compound & system & functional & shortest bond length of O at its most favorable position at the domain wall [Å] & Q$_{B}$(O), lowest-energy site at the wall [e] & shortest bond length of O in the energetically favoured domain [Å] & AIM charge of O (Bader partitioning) in the domain of lowest energy [e] \\
\hline
AlN (wurtzite, V_Al + O_N pair at the 180° DW, wall plane (21-30)) & IDB* structure, kink-kink separation 2.5 cells, kink-mediated wall motion using the existing kinks, charge q = -2, defect at (0.333, 0.667, 0) + (0.333, 0.667, -0.5) in nonpolar-parent fractional coordinates, areal density 1/(82 Å²) on the wall & r2SCAN+rVV10 & 1.81 & -1.76 & 1.81 & -1.76 \\